Computed values

According to PBE, SmPtSi3 in I4mm (-1.5% biaxial strain in the (001) plane, other dimensions held) has a density of states within about 0.2 eV of the Fermi level of 1.712 states/eV per atom, a spin polarisation near the Fermi level of 84.01 %, a largest spin moment on one atom of 5.383 μB, an energy relative to the unstrained cell of 6.336 meV/atom and a mean in-plane stress, positive in tension of -3.798 GPa.

At the PBE level, Mg2ZrTiS6 in R3 (-2% uniaxial strain along [11-20]) shows a volume of 20.2 Å³/atom.

At the MACE-MPA-0 (machine-learned potential) level, CdHgZnTe3 in P3m1 shows a bulk modulus of 37 GPa.

According to LDA, Al2B4N5As in P3m1 has a theoretical band gap of 0.00 eV.

At the PBEsol+SOC level, Hf4AuCu in C2/m (-2% biaxial strain in the (001) plane) shows a density of states within about 0.2 eV of the Fermi level of 0.502 states/eV per atom.

At the PET-MAD-S 1.6 (machine-learned potential) level, hexagonal close-packed Li shows a shear modulus (Hill average) of 5.68 GPa, a Young's modulus (Hill average) of 14.94 GPa, an elastic constant C11 of 22.88 GPa, an elastic constant C12 of 14.07 GPa, an elastic constant C13 of 3.81 GPa and an elastic constant C33 of 31.22 GPa. Measurements on Li (Im-3m) find a Young's modulus of 11.8 GPa. Measurements on Li (phase not stated) find a shear modulus of 4.2 GPa (83 K, low reliability).

At the MACE-MPA-0 (machine-learned potential) level, InCu7O4 in C2/m (+0.75% biaxial strain in the (001) plane) shows an energy relative to the unstrained cell of 0.228 meV/atom and a mean in-plane stress, positive in tension of 0.335 GPa.

According to PBE, beta-quartz GeO2 in P6_222 has a density of 3.445 g/cm³, a mean distance to the nearest neighbour of 1.751 Å, a lattice constant a of 5.421 Å, a lattice constant c of 5.944 Å and a shortest distance from Ge to another atom of 1.751 Å. As measured, GeO2 (tetragonal, P42/mnm) has a density of 6.239 g/cm³ (298 K).

At the LDA level, HfSi3O8 in P3m1 shows a formation energy of -3.18 eV/atom.

At the r²SCAN+rVV10 level, B2 AlRh in Pm-3m shows a bulk modulus of 220 GPa.

According to r2SCAN, YAgSi in P-62m (remark: doubtful: it includes the strain energy of another functional's geometry) has a formation energy of -0.65 eV/atom.

According to PBEsol, WMoAl10 in P312 has a formation energy of -0.20 eV/atom.

At the RPBE level, Pb2CoN2 in I4/mmm (remark: not the ground state) shows a density of states within about 0.2 eV of the Fermi level of 0.606 states/eV per atom, a spin polarisation near the Fermi level of -27.81 % and a largest spin moment on one atom of 1.709 μB.

According to r2SCAN, Hf3TiAl2C2 in P-3m1 (P-3m1 order with 17% unlike pairs) has a formation energy of -0.80 eV/atom.

According to PBE0, YSc2N3 in C2/m (+1.5% biaxial strain in the (001) plane) has a theoretical band gap of 1.57 eV.

At the PBEsol level, ScNbSi2 in Pmn21 shows a volume of 16.1 Å³/atom.